Calculated properties

With r2SCAN, we obtain for cleavage fracture on a (100) plane decorated with Pb_Mo substitutional defects in Mo [Im-3m] (2.52 Pb per nm² or 1 per 4 primitive cells of the plane, neutral cell, cut between atomic planes 1.58 Å apart, with Pb in the crystal before cleaving) (remark: r2SCAN probably overstates the clean faces' magnetism) a Pb Bader charge of -0.39 e, a closest Pb-Mo contact of 2.823 Å and an out-of-plane expansion at the sheet of 0.11 Å.
With r²SCAN+rVV10, we obtain for Pb single atom on free-standing 1L 1H-MoS2 with three S column vacancies about one ring (where it lands) a net Bader charge of Pb of 0.37 e, a Hirshfeld spin population of Pb, N↑ − N↓ of 0.00 Bohr magnetons, a net magnetic moment (spin) of 0.0 Bohr magnetons and a shortest lead–molybdenum distance of 2.91 Å.